DFT results

| Formula | Space group | Case | Functional | Remark | Transverse orbital magnetoresistance Δρ/ρ (averaged over three axes, with field times mean free path at 100 T nm) [%] | Transverse orbital magnetoresistance Δρ/ρ (averaged over three axes, with field times mean free path at 1000 T nm) [%] | Longitudinal orbital magnetoresistance Δρ/ρ (averaged over three axes, with field times mean free path at 100 T nm) [%] | Longitudinal orbital magnetoresistance Δρ/ρ (averaged over three axes, with field times mean free path at 1000 T nm) [%] |
|---|---|---|---|---|---|---|---|---|
| In2CuCa | Cmcm, no. 63 | r2SCAN structure, axes a < c < b | PBEsol + Boltzmann transport with a constant mean free path | not checked against measurements | 1.7 | 36 | 0.64 | 12 |
| Au2Sc | I4/mmm, no. 139 | r2SCAN structure | PBEsol + Boltzmann transport with a constant mean free path | not checked against measurements | 0.41 | 18 | 0.23 | 9.9 |
| Pt2Al | Pmma | r2SCAN structure, axes b < c < a | HSE06 + Boltzmann transport with a constant mean free path | not checked against measurements | 3.5 | 100 | 1.1 | 16 |
| PbInRh3S2 | R-3m, no. 166 | r2SCAN structure | HSE06 + Boltzmann transport with a constant mean free path | not checked against measurements | 1.4 | 79 | 0.21 | 4.0 |
| Lu5NiPb3 | P63/mcm | r2SCAN structure | r²SCAN + SOC + Boltzmann transport with a constant mean free path | not checked against measurements | 5.0 | 130 | 2.6 | 41 |
| Pd2Ca3 | R-3, no. 148 | r2SCAN structure | r²SCAN + Boltzmann transport with a constant mean free path | not checked against measurements | 3.7 | 91 | 2.2 | 44 |
| RhNbP | Pnma, no. 62 | r2SCAN structure, axes b < a < c | PBEsol + Boltzmann transport with a constant mean free path | not checked against measurements | 2.0 | 55 | 1.4 | 29 |
| SrZn5 | P6/mmm | r2SCAN structure | PBEsol + Boltzmann transport with a constant mean free path | not checked against measurements | 2.8 | 61 | 1.1 | 18 |